Calculated properties

| Compound | Space group | Method | Result |
|---|---|---|---|
| monoclinic Rb6ZnCoO5 | #8 | r2SCAN+U shifted to the HSE06 gap | refractive index n for 589 nm light polarised at 35° to the c axis 1.79; n (E ∥ b, λ = 589 nm) 1.84; index of refraction at 589 nm along a principal axis tilted 39° from a 1.87 |
| monoclinic Cu6Zn3Sn3Se4S8 | #8 | r2SCAN shifted to the HSE06 gap | n (E ∥ b, λ = 589 nm) 2.87; refractive index along the a axis at 589 nm 3.19; refractive index at 589 nm normal to the ab plane 3.33 |
| triclinic C11H12CoN2O4 | #2 | r2SCAN+rVV10 shifted to the HSE06 gap | refractive index for 589 nm light polarised at an angle of 50° to the b-axis 1.63; refractive index for 589 nm light polarised at an angle of 42° to the b-axis 1.69; index of refraction at 589 nm along a principal axis tilted 24° from a 1.73 |
| Sr4LaMn5O13 | Pm | r2SCAN+U shifted to the HSE06 gap | n (E ∥ b, λ = 589 nm) 2.27; refractive index n for 589 nm light polarised at 26° to the c axis 2.33; index of refraction at 589 nm along a principal axis tilted 25° from a 2.41 |
| orthorhombic NaMg2(SeO3)2(OH) | #62 | r2SCAN shifted to the HSE06 gap | refractive index along the a axis at 589 nm 1.73; n (E ∥ b, λ = 589 nm) 1.77; index of refraction along c at a wavelength of 589 nm 1.70 |
| rhombohedral CaCr2HfO6 | #146 | r2SCAN+U shifted to the HSE06 gap | refractive index for 589 nm light polarised normal to the c axis 2.13; index of refraction along c at a wavelength of 589 nm 2.10 |
| monoclinic K4AuICl2 | #10 | r2SCAN+rVV10 shifted to the HSE06 gap | refractive index at 589 nm normal to the ab plane 1.84; refractive index along the a axis at 589 nm 1.86; n (E ∥ b, λ = 589 nm) 1.88 |
| triclinic NiTiO3 (nickel titanate) | #1 | r2SCAN+U shifted to the HSE06 gap | refractive index at 589 nm nearly normal to the ac plane 2.28; index of refraction at 589 nm along a principal axis tilted 39° from a 2.37; refractive index n for 589 nm light polarised at 39° to the c axis 2.39 |
| monoclinic Mn2NbO3(PO4) | #8 | r2SCAN+U shifted to the HSE06 gap | index of refraction at 589 nm along a principal axis tilted 3° from a 1.87; n (E ∥ b, λ = 589 nm) 1.95; refractive index n for 589 nm light polarised almost normal to the a–b plane 1.97 |
| rhombohedral Y3In3HfSe8 | #166 | r2SCAN+rVV10 shifted to the HSE06 gap | refractive index for 589 nm light polarised normal to the c axis 3.22; index of refraction along c at a wavelength of 589 nm 3.82 |
| trigonal CaMg2SbAs | #156 | r2SCAN+rVV10 shifted to the HSE06 gap | refractive index for 589 nm light polarised normal to the c axis 3.39; index of refraction along c at a wavelength of 589 nm 3.53 |
| tetragonal KNaHgTe2 | #119 | r2SCAN+rVV10 shifted to the HSE06 gap | refractive index for 589 nm light polarised normal to the c axis 3.54; index of refraction along c at a wavelength of 589 nm 3.25 |
| triclinic ScZrV2O6 | #1 | r2SCAN+U shifted to the HSE06 gap | refractive index n for 589 nm light polarised at 3° to the c axis 1.19; refractive index at 589 nm nearly normal to the ac plane 2.19; index of refraction at 589 nm along a principal axis tilted 6° from a 3.59 |
| C6H10Cu4I4N8S2 | P-1 | r2SCAN+rVV10 shifted to the HSE06 gap | refractive index n for 589 nm light polarised at 22° to the c axis 1.98; refractive index for 589 nm light polarised at an angle of 24° to the b-axis 2.05; index of refraction at 589 nm along a principal axis tilted 8° from a 2.13 |
| monoclinic Cs2Sc2TiS6 | #12 | r2SCAN+rVV10 shifted to the HSE06 gap | refractive index at 589 nm normal to the ab plane 2.45; refractive index along the a axis at 589 nm 2.91; n (E ∥ b, λ = 589 nm) 2.93 |
| orthorhombic NiHfSnS3 | #63 | r2SCAN+rVV10 shifted to the HSE06 gap | refractive index along the a axis at 589 nm 4.60; n (E ∥ b, λ = 589 nm) 4.22; index of refraction along c at a wavelength of 589 nm 5.16 |
| monoclinic C12H12CoN8 | #14 | r2SCAN+rVV10 shifted to the HSE06 gap | index of refraction at 589 nm along a principal axis tilted 9° from a 1.71; n (E ∥ b, λ = 589 nm) 1.77; refractive index n for 589 nm light polarised almost normal to the a–b plane 2.29 |
| monoclinic FeTa2S6 | #8 | r2SCAN+rVV10 shifted to the HSE06 gap | refractive index at 589 nm normal to the ab plane 3.30; n (E ∥ b, λ = 589 nm) 4.61; refractive index along the a axis at 589 nm 4.67 |
| tetragonal CrTiMoO6 | #102 | r2SCAN+U shifted to the HSE06 gap | refractive index for 589 nm light polarised normal to the c axis 3.26; index of refraction along c at a wavelength of 589 nm 3.16 |
| rhombohedral Pb2O3 (lead sesquioxide) | #167 | r2SCAN shifted to the HSE06 gap | refractive index for 589 nm light polarised normal to the c axis 3.82; index of refraction along c at a wavelength of 589 nm 3.01 |
| monoclinic CaLaMnMoO6 | #7 | r2SCAN+U shifted to the HSE06 gap | refractive index n for 589 nm light polarised almost normal to the a–b plane 2.46; index of refraction at 589 nm along a principal axis tilted 7° from a 2.58; n (E ∥ b, λ = 589 nm) 2.64 |
| Li3SbO4 | P2/c | r2SCAN shifted to the HSE06 gap | refractive index along the a axis at 589 nm 1.79; n (E ∥ b, λ = 589 nm) 1.82; refractive index at 589 nm normal to the ab plane 1.83 |
| tetragonal In2VF4 | #139 | r2SCAN+U shifted to the HSE06 gap | refractive index for 589 nm light polarised normal to the c axis 2.18; index of refraction along c at a wavelength of 589 nm 2.20 |
| RbKGa3 | I4/mmm | r2SCAN shifted to the HSE06 gap | refractive index for 589 nm light polarised normal to the c axis 4.61; index of refraction along c at a wavelength of 589 nm 3.76 |